Computed values

## Rb4ZrTiSb4 (I222)
r²SCAN50 results
remark: doubtful: it includes the strain energy of another functional's geometry
ΔE_mix vs. Ibam Rb2TiSb2 and Ibam Rb2ZrSb2: 3.940 meV per atom